Calculated properties

Formula & Space group & Case & Method & Remark & Result & measured \\
\hline
Y$_2$ZnSb & #38 & - & LDA & - & average volume per atom 23.9 Å^3/atom & - \\
Ga$_2$AlBP$_4$ & #38 & uniaxial strain ∥ [010]: -1.5% & GFN1-xTB (tight binding) & - & E(ε) − E(0) 1.696 meV atom⁻¹; uniaxial stress (tension positive) -1.847 GPa & - \\
Sn$_2$Bi$_2$STe$_4$ & #160 & - & r2SCAN+rVV10 & - & average volume per atom 32.4 Å^3/atom & - \\
KSnFI$_2$ & #11 & - & PBEsol+D3 & - & m$_h$* (harmonic average over directions) 1.065 m₀ & - \\
TiZrCu & #107 & - & r2SCAN+rVV10 & - & average volume per atom 17.0 Å^3/atom & - \\
AgMnInTe3 & P1 & -1.5% biaxial strain in the (100) plane & WC & - & largest atomic spin magnetic moment 4.163 μ_B & - \\
SrCu$_2$Al$_9$ & #191 & - & PET-OMat-S (machine-learned potential) & - & average volume per atom 18.5 Å^3/atom & - \\
ScAsS4 & P-1 & - & r2SCAN+D3(BJ)-ATM & - & average volume per atom 22.9 Å^3/atom & - \\
CuAu$_2$ & #12 & lattice fixed to that of PdAu$_2$ & SevenNet-l3i5 (machine-learned potential) & without LO-TO splitting & highest phonon wavenumber at q = 0 (without LO–TO splitting) 136 cm^-1 & - \\
C$_2$INO & #2 & - & r2SCAN+D3(BJ) & - & lowest zone-centre optic mode frequency (negative when imaginary) 31.94 cm^-1 & - \\
LaMoN$_3$ & #63 & - & HSE06 & - & volumetric mass density 6.104 g cm⁻³; average nearest-neighbour interatomic distance 1.963 angstrom; a 3.519 angstrom; unit cell dimension b 13.63 angstrom; c-axis lattice parameter 6.282 angstrom; average La-site bond length (7 nearest neighbors) 2.548 angstrom & - \\
ε-Ag$_3$Sn & #59 & +2% (001) biaxial strain, out-of-plane dimension fixed & LAK & - & calculated E$_{gap}$ 0.00 eV & unstrained Ag3Sn (Pmmn): band gap = 0 eV (a metal, no gap) \\
Pb$_5$Se$_4$Te & #166 & (0001) in-plane biaxial strain of -1% & HSE06 & - & lowest zone-centre optic mode frequency (negative when imaginary) 22.54 cm^-1 & - \\
GaAl$_3$N$_3$As & #8 & - & HSE06 & - & E$_f$ -0.70 eV/atom & - \\
chalcopyrite zinc silicon nitride & - & - & r2SCAN & without LO-TO splitting & highest phonon wavenumber at q = 0 (without LO–TO splitting) 894 cm^-1 & - \\
CdGa4As4S & R3m & - & SCAN0 & - & calculated E$_{gap}$ 2.04 eV & - \\
ZnSc$_2$SeTe$_3$ & #1 & - & HSE06 & - & average volume per atom 33.8 Å^3/atom & - \\
Ba$_3$SrGa$_4$Si$_4$ & #187 & uniaxial strain ∥ [0001]: -0.75% & PBEsol & without LO-TO splitting & highest phonon wavenumber at q = 0 (without LO–TO splitting) 354 cm^-1 & - \\
Li$_2$ScGaTe$_4$ & #82 & - & r2SCAN+D3(BJ)-ATM & - & lowest zone-centre optic mode frequency (negative when imaginary) 44.89 cm^-1; mean clamped-ion dielectric constant 6.098; polarization-averaged long-wavelength refractive index 2.469 & - \\
AgSn & I41/amd & - & HSE06 & - & calculated E$_{gap}$ 0.00 eV & - \\
Cu$_3$NbS$_3$Se & #160 & - & PBEsol & - & m$_h$* (harmonic average over directions) 0.674 m₀; Voigt–Reuss–Hill shear modulus 28.02 GPa; Young's modulus E in the Hill approximation 69.55 GPa; stiffness matrix element C11 78.17 GPa; stiffness matrix element C12 22.65 GPa & - \\
GaAl$_2$N$_3$ & #139 & +1.6% (001) biaxial strain, out-of-plane dimension fixed & PBEsol & - & E(ε) − E(0) 7.618 meV atom⁻¹; mean in-plane stress (negative in compression) 8.579 GPa & - \\
Hf$_2$ZrS$_2$Se$_4$ & #156 & - & HSE06+D3(BJ) & - & calculated minimum direct band gap 1.814 eV & - \\
copper(I) tetracyanoborate (CuBC$_4$N$_4$) & #215 & - & PBEsol & - & calculated minimum direct band gap 3.444 eV & - \\